DFT-HSE06 predicts that Ba3La [#123] has a mean Fermi speed of 2.981 10⁵ m/s.
SevenNet-l3i5 (machine-learned potential) gives ZrV2Ga4 [#139] a volume of 15.7 Å³/atom.
HSEsol predicts that YPSe4 [#2] (at 1 GPa) has a computed E_gap of 1.95 eV.
rVV10 predicts that CaBi2O6 [#162] has a computed E_gap of 1.25 eV.
HSE06+BSE predicts that B1 zinc oxide (+5.4% shear strain between [110] and [001]) has an index of refraction n at a wavelength of 589 nm accounting for electron-hole attraction of 2.237. Experiment gives unstrained ZnO (wurtzite, P63mc) a refractive index of 2.029 (300 K, one of two principal indices).
DFT (LDA) gives Cu10InSn [#12] (-0.8% biaxial strain in the (010) plane) a N(E) within ~0.4 eV of E_F of 0.276 states/eV per atom.
BEEF-vdW gives HfWN2 [P-6m2] a volume of 12.8 Å³/atom.
PBEsol+SOC gives LuMgTi4Co6 [#139] a N(E) within ~0.4 eV of E_F of 0.769 states/eV per atom, a highest spin magnetic moment among all atomic sites of 0.740 μ_B and a maximum absolute m_orb over all atomic sites of 0.029 μ_B.
DFT-r2SCAN predicts that yttrium oxide [#60] (at 20 GPa) has a distance from Y to its farthest first-shell neighbor of 2.319 Å and a volume strain ε_V of -9.803 %.
SevenNet-l3i5 (machine-learned potential) predicts that Cu2Co2PtNi [#123] (+1% biaxial strain in the (001) plane, other dimensions held) has a min. optical phonon freq. at Γ (imag. as negative) of 76.41 cm⁻¹.
DFT-HSE06 gives BaAl2O4 [P6322] (-1.5% uniaxial strain along [0001]) a computed minimum vertical band gap of 5.742 eV, an energy relative to the unstrained structure of 2.162 meV/atom and a σ_uniaxial (tensile > 0) of -3.063 GPa. As measured, unstrained BaAl2O4 (P63) has a band gap of 5.8 eV (approximate).
PET-OMat-S (machine-learned potential) predicts that YLu3Ni4Sb4 [#215] has a volume of 20.6 Å³/atom.